- monoclinic Ta3Nb2Se4 (Cm): r2SCAN density of states within about 0.4 eV of the Fermi level 0.488 states/eV per atom, energy of mixing from Nb5Se4 and Ta5Se4 in the I4/m structure 13.33 meV/atom
- trigonal TiPtSe3Te (P3m1), indium replacing platinum, substituted fraction x = 1/4: optB88-vdW density of states within about 0.4 eV of the Fermi level 0.545 states/eV per atom